Calculated properties

Calculations on monoclinic Au9CuAg2 in C2/m (+1.5% biaxial strain in the (100) plane) with r²SCAN yield a maximum first-shell bond length around silver of 2.963 Å and an out-of-plane strain ε_⊥ for the (100) orientation of -1.753 %. Calculations on V3Fe2Pt in P3m1 with MACE-MPA-0 (machine-learned potential) (remark: without LO-TO splitting) yield a highest phonon wavenumber at q = 0 (without LO–TO splitting) of 215 cm⁻¹. With GGA-PBEsol, we obtain for orthorhombic NiCr5Nb6 in Immm a lowest zone-centre optic mode frequency (negative when imaginary) of 121.4 cm⁻¹. Calculations on AlBr2I in C2/m with DD-RSH-CAM yield a computed smallest valence-to-conduction band gap at the same k-point of 5.044 eV. Calculations on NiRuF6 in P312 with OFR2 yield a DOS near E_F (about ±0.2 eV) of 0.605 states/eV per atom, a spin polarisation of the electronic states near the Fermi level of -100 % and a largest local spin magnetic moment μ_spin of 1.710 μ_B. Calculations on trigonal TiTa2Si2C5 in P3m1 (at 15 GPa) with r2SCAN+rVV10 yield a DOS near E_F (about ±0.2 eV) of 0.328 states/eV per atom. Calculations on tetragonal ScLuSi in I4/mmm (-1% biaxial strain in the (001) plane) with GGA-PBEsol yield a computed energy gap of 0.0 eV. With r²SCAN, we obtain for orthorhombic SnInAu6 in Cmmm (+1.5% shear strain between [100] and [010]) a computed energy gap of 0.0 eV. With HSE, we obtain for tetragonal ordered Cd0.25Zn0.75Te in P-4m2 a computed energy gap of 2.1 eV. With LDA, we obtain for trigonal TlGeTe3 in P-31m (remark: doubtful: it includes the strain energy of another functional's geometry) a ΔE_f of 0.0 eV/atom. With r2SCAN0, we obtain for trigonal Ga2In2PSb3 in P3m1 (at 2 GPa) (remark: doubtful) a computed energy gap of 0.5 eV. Calculations on trigonal Ba3SSe2 in P-3m1 (+2% biaxial strain in the (11-20) plane) with HSE yield a computed energy gap of 2.9 eV.